DFT results

With LAK on r2SCAN geometries, we obtain for an In atom (neighbours O at 2.03, 2.11 and 2.18 Å; H at 1.77 Å; nearest metal In at 3.06 Å; 1.77 Å from the defect) at an O vacancy holding one H (charge 0; as H on metal; the missing O was bonded to 3 In; nearest metals In at 2.1 Å, In at 2.1 Å, In at 2.2 Å, Zn at 2.9 Å and Ga at 3.5 Å) in a-InGaZnO4 cooled at a rate of 3 × 10¹² K/s (remark: not checked against measurements; a learned potential made the glass; it may ionize in a larger cell; the isotropic part lacks core polarization; this form is never the stable one in HSE06) an A_iso(¹¹⁵In) of 387 MHz, an A_min(¹¹⁵In) (hyperfine principal value of smallest magnitude) of 348 MHz, an intermediate-magnitude principal value of the ¹¹⁵In hyperfine tensor of 351 MHz and a principal value of A(¹¹⁵In) with the largest magnitude of 462 MHz.